DFT results

Cd5S3Se2 (space group R3m), +1.5% uniaxial strain along [0001] by DFT (PBEsol) → hole mass (harmonic mean over directions) 0.240 m_e, energy relative to the unstrained cell 1.044 meV/atom, uniaxial stress, positive in tension 0.992 GPa
orthorhombic ScYAlN3 (space group Imm2, no. 44) by r²SCAN+rVV10 → hole mass (harmonic mean over directions) 0.431 m_e